[PBEsol on HSE06 geometries] diamond cubic Si, substitutional magnesium impurity (Mg_Si), charge 0, spin 1, about C3v symmetry, nucleus: Si with 4 Si at 2.35 to 2.36 Å, 3.69 Å from the atom with the most spin, mean of 6 alike (remark: the isotropic part lacks core polarization): A_iso(²⁹Si) = -5.97 MHz, anisotropic part b of the silicon-29 hyperfine interaction (where A∥ = a + 2b) = -2.02 MHz
[DD-PBE0 on HSE06 geometries] alpha-quartz SiO2 [P3221], Al on Si's site, charge +1, spin 1, about C2 symmetry, nucleus: Si with 4 O at 1.59 to 1.69 Å, 1.69 Å from the atom with the most spin, mean of 2 alike (remark: HSE06, which gave the structure, may spread the hole too far; the isotropic part lacks core polarization): A_iso(²⁹Si) = 15.0 MHz, anisotropic part b of the silicon-29 hyperfine interaction (where A∥ = a + 2b) = 0.40 MHz